- FrOH·H2O (Amm2): r2SCAN ΔE$_{hull}$ 0.0 meV/atom, density ρ 5.31 g/cm3, ΔE$_{f}$ with SOC -1.269 eV per atom
- monoclinic RbKWS$_{4}$ (P2$_{1}$/m): HSE06 calculated E$_{g}$ 2.82 eV
- orthorhombic Zr$_{6}$Zn$_{5}$Sn (Immm): r2SCAN ΔH$_{f}$ -0.33 eV per atom
- orthorhombic NiPd$_{2}$Sb$_{2}$ (Ibam): r2SCAN 11 component of the elastic stiffness tensor in Voigt notation 153 GPa, 12 component of the elastic stiffness tensor in Voigt notation 85.9 GPa, 13 component of the elastic stiffness tensor in Voigt notation 85.0 GPa, 22 component of the elastic stiffness tensor in Voigt notation 195 GPa, 23 component of the elastic stiffness tensor in Voigt notation 74.9 GPa, 33 component of the elastic stiffness tensor in Voigt notation 206 GPa
- CaSnN2 (I-42d): r2SCAN electric field gradient V$_{zz}$ at N 3.77 ×10²¹ V/m², electric field gradient asymmetry η at the nitrogen nucleus 0.84, magnitude of the N quadrupole coupling constant 1.86 MHz, highest N NQR frequency 1.79 MHz
- hexagonal La$_{2}$Pd$_{3}$Sb (P6$_{3}$/mmc): r2SCAN (remark: metallic, and in good metals electrons carry most of the heat) Pugh ratio (K/G) 4.24, v$_{l}$ 3.73 km s⁻¹, shear sound velocity 1.58 km s⁻¹, Debye velocity 1.79 km s⁻¹, Debye temperature (Θ$_{D}$) 184 K, κ$_{L}$,min 0.46 W m-1 K-1
- tetragonal La$_{5}$Mg$_{4}$Zn$_{4}$ (I4/m): r2SCAN magnitude of the Zn quadrupole coupling constant 8.85 MHz, highest Zn NQR frequency 2.46 MHz
- tetragonal Ti$_{3}$MoIr$_{2}$ (P4/mmm): r2SCAN reflectance dip wavelength 400 nm, dip reflectance 51 %